First-principles data

[r2SCAN-D4//ωB97X-D3(BJ)] the product complex of the gas-phase ligand exchange TiHCpCl2 + AlH3 → TiH2CpCl + AlH2Cl, singlet (remark: not checked against measurements): enthalpy minus the summed enthalpies of the isolated reactants, all at 298 K = -144.4 kJ/mol
[ωB97M-V//ωB97X-D3(BJ)] prereaction complex for the ligand exchange MoO(CH3)3Cl(g) + Al(CH3)3(g) → MoO(CH3)4(g) + Al(CH3)2Cl(g), singlet state (remark: not checked against measurements): enthalpy minus the summed enthalpies of the isolated reactants, all at 298 K = -52.1 kJ/mol
[ωB97M-V//ωB97X-D3(BJ)] prereaction complex for gas-phase formation of Pt(PH2)F5 and HF from PtF6 and PH3 by protonolysis, in the S = 1 spin state (remark: not checked against measurements; strong spin-orbit coupling is left out): enthalpy minus the summed enthalpies of the isolated reactants, all at 298 K = -197.1 kJ/mol
[PW6B95-D3(BJ)//ωB97X-D3(BJ)] pre-reactive complex in the gas-phase reaction of AlH(CH3)2 with (CH3)2NNH2 forming Al(CH3N(CH3)NH)(CH3)2 and H2, singlet state (remark: not checked against measurements): enthalpy minus the summed enthalpies of the isolated reactants, all at 298 K = -115.1 kJ/mol
[PBE0-D3(BJ)//ωB97X-D3(BJ)] product complex of the gas-phase ligand exchange Hf(N(CH3)2)4 + AlH(CH3)2 → HfH(N(CH3)2)3 + Al(N(CH3)2)(CH3)2, singlet state (remark: not checked against measurements): enthalpy minus the summed enthalpies of the isolated reactants, all at 298 K = -158.9 kJ/mol
[ωB97M-V//ωB97X-D3(BJ)] an intermediate of the gas-phase reaction Ru(C2H5)Cp(CO)2 + Si(OH)(OSiH3)3 → Ru(C2H5)(OH)(CO)2 + Si(OSiH3)3(cyclo[CHCHCHCHCH]), singlet, with both the old and the new bonds; second reactant: a molecular model of a lone silanol; surface modeled: silica (remark: not checked against measurements): enthalpy minus the summed enthalpies of the isolated reactants, all at 298 K = 123.8 kJ/mol
[PBE0-D3(BJ)//ωB97X-D3(BJ)] the reactant complex of the gas-phase abstraction Ga(CH3)3 + F → Ga(CH2)(CH3)2 + HF, doublet (remark: not checked against measurements): enthalpy minus the summed enthalpies of the isolated reactants, all at 298 K = -269.3 kJ/mol
[r2SCAN-D4//ωB97X-D3(BJ)] reactant adduct of the vapor-phase abstraction step Ga(C2H5)3 + NH2 → Ga(C2H4)(C2H5)2 + NH3, doublet spin state (remark: not checked against measurements): enthalpy minus the summed enthalpies of the isolated reactants, all at 298 K = -132.2 kJ/mol
[ωB97M-V//ωB97X-D3(BJ)] pre-reactive complex in the gas-phase reaction of AlF3 with CH3C(O)OH forming Al(CH3C(O)O)F2 and HF, singlet state (remark: not checked against measurements): enthalpy minus the summed enthalpies of the isolated reactants, all at 298 K = -173.9 kJ/mol
[PBE0-D3(BJ)//ωB97X-D3(BJ)] product complex of the gas-phase protolysis Ni(CH2CHCH2)Cp + CH3SH → Ni(CH2CHCH2)(CH3S) + CpH, singlet state (remark: not checked against measurements): enthalpy minus the summed enthalpies of the isolated reactants, all at 298 K = 3.3 kJ/mol
[PW6B95-D3(BJ)//ωB97X-D3(BJ)] prereaction complex for gas-phase formation of W(OOH)Br4 and HBr from WBr5 and H2O2 by protonolysis, doublet spin state (remark: not checked against measurements; strong spin-orbit coupling is left out): enthalpy minus the summed enthalpies of the isolated reactants, all at 298 K = -56.0 kJ/mol
[PBE0-D3(BJ)//ωB97X-D3(BJ)] the reactant complex of the gas-phase oxidative addition WCp2 + Cl2 → WCp2Cl2, triplet (remark: not checked against measurements; strong spin-orbit coupling is left out): enthalpy minus the summed enthalpies of the isolated reactants, all at 298 K = -8.6 kJ/mol
[PBE0-D3(BJ)//ωB97X-D3(BJ)] prereaction complex for the ligand exchange MoF5(g) + SiH(CH3)3(g) → MoHF4(g) + SiF(CH3)3(g), doublet spin state (remark: not checked against measurements): enthalpy minus the summed enthalpies of the isolated reactants, all at 298 K = -51.9 kJ/mol
[ωB97M-V//ωB97X-D3(BJ)] the reactant complex of the gas-phase protolysis RuCl4 + H2O2 → Ru(OOH)Cl3 + HCl, singlet (remark: not checked against measurements; a ground state's spin is unsure): enthalpy minus the summed enthalpies of the isolated reactants, all at 298 K = -53.9 kJ/mol
[ωB97M-V//ωB97X-D3(BJ)] entrance-channel complex of gas-phase protonolysis, RuOF4 + HN(CH3)2 → RuO(N(CH3)2)F3 + HF, singlet state (remark: not checked against measurements): enthalpy minus the summed enthalpies of the isolated reactants, all at 298 K = -122.9 kJ/mol
[PW6B95-D3(BJ)//ωB97X-D3(BJ)] reactant complex for gas-phase oxidative addition of NH3 to Ru(CH2CHCH2)2 to give RuH(CH2CHCH2)2(NH2), singlet state (remark: not checked against measurements): enthalpy minus the summed enthalpies of the isolated reactants, all at 298 K = -86.6 kJ/mol
[r2SCAN-D4//ωB97X-D3(BJ)] reactant complex of the gas-phase addition Nb((CH3)3CN)(N(CH3)2)3 + N2H4 → Nb((CH3)3CNH)(N(CH3)2)3(NH2NH), singlet state (remark: not checked against measurements): enthalpy minus the summed enthalpies of the isolated reactants, all at 298 K = -38.3 kJ/mol
[r2SCAN-D4//ωB97X-D3(BJ)] the reactant complex of the gas-phase oxygen transfer RuCl2(CO)2 + N2O → RuOCl2(CO)2 + N2, singlet (remark: not checked against measurements): enthalpy minus the summed enthalpies of the isolated reactants, all at 298 K = -37.7 kJ/mol
[PW6B95-D3(BJ)//ωB97X-D3(BJ)] reactant complex of the gas-phase abstraction Ru(cod)(CO)3 + Cl → Ru(cyclo[CH2CH2CHCHCH2CHCHCH])(CO)3 + HCl, doublet; cod: 1,5-cyclooctadiene (remark: not checked against measurements): enthalpy minus the summed enthalpies of the isolated reactants, all at 298 K = -180.7 kJ/mol
[PW6B95-D3(BJ)//ωB97X-D3(BJ)] the reactant complex of the gas-phase abstraction Sb(N(CH3)2)3 + OH → Sb(CH3NCH2)(N(CH3)2)2 + H2O, doublet (remark: not checked against measurements): enthalpy minus the summed enthalpies of the isolated reactants, all at 298 K = -154.2 kJ/mol
[PBE0-D3(BJ)//ωB97X-D3(BJ)] intermediate of the gas-phase ligand exchange W((CH3)3CN)2(N(CH3)2)2 + AlH3 → WH((CH3)3CN)2(N(CH3)2) + AlH2(N(CH3)2), singlet state, after bond formation but before bond cleavage (remark: not checked against measurements): enthalpy minus the summed enthalpies of the isolated reactants, all at 298 K = -137.5 kJ/mol
[r2SCAN-D4//ωB97X-D3(BJ)] reactant complex of the gas-phase abstraction Ir(acac)(cod) + CH3 → Ir(CH3C(O)CHC(CH2)O)(cod) + CH4, doublet; acac: acetylacetonate, cod: 1,5-cyclooctadiene (remark: not checked against measurements): enthalpy minus the summed enthalpies of the isolated reactants, all at 298 K = -70.9 kJ/mol
[ωB97M-V//ωB97X-D3(BJ)] product complex of the gas-phase protolysis Rh(hfac)(CO)2 + CH3CH(CH3)OH → Rh(CH3CH(CH3)O)(CO)2 + Hhfac, singlet; Hhfac: hexafluoroacetylacetone (enol), hfac: hexafluoroacetylacetonate (remark: not checked against measurements): enthalpy minus the summed enthalpies of the isolated reactants, all at 298 K = 101.0 kJ/mol
[PW6B95-D3(BJ)//ωB97X-D3(BJ)] reactant complex of the gas-phase abstraction Ir(cod)Cp + CH3 → Ir(cyclo[CH2CH2CHCHCH2CHCHCH])Cp + CH4, doublet; cod: 1,5-cyclooctadiene (remark: not checked against measurements): enthalpy minus the summed enthalpies of the isolated reactants, all at 298 K = -7.3 kJ/mol
[ωB97M-V//ωB97X-D3(BJ)] product complex of the gas-phase protolysis MoCp2Cl2 + HI → MoCp2ClI + HCl, singlet state (remark: not checked against measurements): enthalpy minus the summed enthalpies of the isolated reactants, all at 298 K = -57.3 kJ/mol
[r2SCAN-D4//ωB97X-D3(BJ)] product complex for the gas-phase protonolysis reaction ReF6 + H2O2 → Re(OOH)F5 + HF, doublet spin state (remark: not checked against measurements; strong spin-orbit coupling is left out): enthalpy minus the summed enthalpies of the isolated reactants, all at 298 K = -73.2 kJ/mol
[ωB97M-V//ωB97X-D3(BJ)] entrance-channel complex of gas-phase protonolysis, WOF4 + CH3C(O)OH → WO(CH3C(O)O)F3 + HF, singlet state (remark: not checked against measurements): enthalpy minus the summed enthalpies of the isolated reactants, all at 298 K = -97.6 kJ/mol
[r2SCAN-D4//ωB97X-D3(BJ)] the reactant complex of the gas-phase protolysis W(OH)Cl5 + H2O → W(OH)2Cl4 + HCl, singlet (remark: not checked against measurements): enthalpy minus the summed enthalpies of the isolated reactants, all at 298 K = -56.1 kJ/mol
[PW6B95-D3(BJ)//ωB97X-D3(BJ)] product complex of the gas-phase ligand exchange Pt(CH3)3Cp + Al(CH3)3 → Pt(CH3)4 + Al(CH3)2Cp, singlet state (remark: not checked against measurements): enthalpy minus the summed enthalpies of the isolated reactants, all at 298 K = -26.8 kJ/mol
[PW6B95-D3(BJ)//ωB97X-D3(BJ)] the reactant complex of the gas-phase addition MoOCl4 + SiH3N(CH3)2 → Mo(N(CH3)2)(SiH3O)Cl4, singlet (remark: not checked against measurements): enthalpy minus the summed enthalpies of the isolated reactants, all at 298 K = -35.3 kJ/mol
[PW6B95-D3(BJ)//ωB97X-D3(BJ)] reactant complex of the gas-phase protolysis MoO2(acac)2 + HN(CH3)2 → MoO2(N(CH3)2)(acac) + Hacac, singlet; Hacac: acetylacetone (enol), acac: acetylacetonate (remark: not checked against measurements): enthalpy minus the summed enthalpies of the isolated reactants, all at 298 K = -27.9 kJ/mol
[PBE0-D3(BJ)//ωB97X-D3(BJ)] reactant complex of the gas-phase ligand exchange Sc(N(CH3)2)3 + Si2H6 → ScH(N(CH3)2)2 + CH3N(CH3)SiH2SiH3, singlet state (remark: not checked against measurements): enthalpy minus the summed enthalpies of the isolated reactants, all at 298 K = -39.7 kJ/mol